{"compound": "an O vacancy near the interface of amorphous HfO2 on amorphous SiO2", "system": "5.5 Å into the amorphous SiO2 from interface 1", "method": "r2SCAN", "remark": "one site in one model; the same calculation in HSE06 missed its lab check", "E(+2/0) − EV, with EV of amorphous HfO2 [eV]": 0.62}
{"compound": "substitutional Al on an Hf site near the amorphous HfO2/amorphous Al2O3 interface", "system": "6-coordinated site (all O) in amorphous HfO2, 2.2 Å away from interface 2", "method": "HSE06", "remark": "one site in one model; involves a charge at which the stack's own anions bond to each other; not converged with the cell's size; this method missed its lab check", "E(+1/-1) − EV, with EV of amorphous HfO2 [eV]": 1.54, "CTL (+1/-1) depth below the a-HfO2 CBM [eV]": 4.01, "E(+1/-1) − EV, with EV of amorphous Al2O3 [eV]": 1.29, "CTL (+1/-1) depth below the a-Al2O3 CBM [eV]": 4.15}